First-principles data

1. BaC2 (barium acetylide) (C2/c, monoclinic), (111) slab, C-terminated, with Ba beneath: r2SCAN displacement of surface carbon atoms away from the middle of the slab -0.29 Å
2. PdGeF6 (R-3, rhombohedral), (10-11) slab, terminated by a half-occupied layer of Pd, with F beneath: r2SCAN displacement of surface palladium atoms away from the middle of the slab -1.30 Å